First-principles data

r2SCAN+rVV10 gives GaInAg₂Se₄ (101) (I4̄) (outermost layer Ag, subsurface Se and Ag, from the bulk band edges) an ionization potential of 5.5 eV.

HSE06 predicts that Sc₂VO₈As (101) (I4̄m2) (outermost layer Sc, subsurface 2 O, O and VO, from the bulk band edges) has an ionization potential of 7.5 eV.

r2SCAN gives tetragonal double perovskite WCdSr₂O₆ (001) (outermost layer half a layer of Sr, subsurface O, from the bulk band edges) an ionization potential of 4.5 eV.

HSE06 predicts that rubidium tetrafluoroberyllate (100) (Pnma) (outermost layer Rb, subsurface F, from the bulk band edges) has an ionization potential of 8.3 eV.

HSE06 gives Ni₃Mg₂O₈ (110) (C2/m) (outermost layer O, subsurface O and Mg, from the bulk band edges) an ionization potential of 8.1 eV.

r2SCAN gives the (010) surface of CaWON2 (Pmc21) (ending in O over Ca, from the bulk band edges) an ionization potential of 5.0 eV.

HSE06 predicts that the (221) surface of CuBSeS (Cc) (ending in CuS over CuB2SeS, from the bulk band edges) has an ionization potential of 5.7 eV.

r2SCAN+rVV10 predicts that C₂₆H₃₆Cd₂N₂S₆ (010) (P1̄) (outermost layer 2 H, subsurface H, from the bulk band edges) has an ionization potential of 4.3 eV.